Calculated properties

[r²SCAN] zinc-blende ZnS, defect pair of aluminum on the zinc site and sodium on the zinc site, charge 0, Cs symmetry (remark: the defect has a further local mode, which wasn't calculated): average distance between the defect Al and its 4 neighbouring S atoms in a supercell of 64 lattice sites sampled at a single k-point = 2.266 Å, total magnetic moment (spin contribution) = 0 μ_B
[r²SCAN] O_i near the a-HfO2/a-In3GaZn2O8 interface, 5.1 Å into the amorphous HfO2 from interface 1, bonded to 2 Hf + 1 O at charge 0, bonded to 3 Hf at charge -2 (remark: one site in one model; a metastable level in HSE06; includes a wider rearrangement of the stack; the same calculation in HSE06 missed its lab check): ε(0/-1) − E_VBM, a-In3GaZn2O8 = 0.19 eV, ε(-1/-2) − E_VBM, a-In3GaZn2O8 = 0.27 eV
[r2SCAN with a full core hole] non-crystalline In–Ga–Zn oxide with [In]:[Ga]:[Zn] = 3:1:2, O atom (neighbours Zn at 1.92 Å (which has 4 O), Ga at 1.92 Å (5 O), In at 2.05 Å (6 O)), defect-free, quenched sample 5, 1 eV broadening, energy scale calibrated to ZnO's measured peak (remark: not checked against measurements; a learned potential made the glass): O K-edge absorption intensity at the top of peak 1 of 3 (as a cross section) = 0.94 Mb, σ_peak (O K-edge, 2nd of 3 peaks) = 0.74 Mb, O K-edge NEXAFS cross section at the 3rd of 3 maxima = 0.73 Mb
[r2SCAN on r2SCAN+rVV10 geometries] MgO(111) after surface hydroxylation, with 13.1 OH/nm² in bridging positions, Ti atom (in Cl3Ti; bonded to 3 Cl, and to 3 O of the surface) of the adsorbed product of the step O-H* + TiCl4 → O-TiCl3* + HCl, coverage 1.09 per nm² (remark: the product may have lower forms; less sure, as electrons probably drifted into a level that the hole pulls down): final-state partial charge on Ti from Bader analysis, including the charge of the core hole = 1.90 e, screening electrons gained by the adsorbate with the core hole (Bader count, which overstates charge transfer) = 0.61
[rev-vdW-DF2] bilayer of BiTeBr (Br-Bi-Te from the bottom) on BiTeBr (Te-Bi-Br from the bottom) sliding from AbC AcB to AbC BaC stacking, sites lettered from the bottom, anions in capitals (remark: not checked against measurements; sensitive to the choice of valence shells): energy per unit area required to separate the layers = 12.32 meV Å⁻², sliding energy barrier = 18.99 meV per unit cell, interlayer slip barrier per unit interface area = 1.198 meV Å⁻², maximum interfacial shear stress between the sliding layers = 248 MPa
[optB88-vdW//rev-vdW-DF2] MoH2* + H* → MoH* + H2* step on the (110) facet of tetragonal-phase MoSi2 with Mo/Si termination (remark: the same calculation in rev-vdW-DF2 missed its lab check; the saddle has no imaginary mode on a rigid slab): activation energy relative to the separately adsorbed reactants = 0.69 eV
[RPBE//r2SCAN+rVV10] F-covered amorphous SiO2 (4.1 F atoms/nm²), ligand transfer F* + Ga(CH3)3 → CH3* + GaF(CH3)2, which hands CH3 to a top Si atom (originally bonded to 3 O and 1 F), 1.45 nm² cell (remark: not checked against measurements; one patch of a glass that a learned potential made; the surface is metastable, as it has a lower form): adsorption energy of the reactant in the initial state, negative when bound = 0.31 eV, ΔE_rxn (separated reactants → separated products) = -0.01 eV, final-state energy before desorption, relative to the separated reactants = 0.15 eV, desorption energy of the product molecule = -0.16 eV
[r²SCAN] polar orthorhombic Hf0.5Zr0.5O2 with Sn substituting for 6.25% of the cations, (001) film at 0% biaxial strain, one quasi-random Hf15Zr15Sn2O64 cell, uniform polarization reversal with oxygen crossing the cation planes, through Pbcm (remark: the same calculation in r2SCAN+rVV10 missed its lab check; real films switch at far lower fields): forward intrinsic coercive field (maximum-slope estimate from the switching path) = 16.1 MV/cm, homogeneous-switching coercive field from the path's steepest slope, backward = 16.1 MV/cm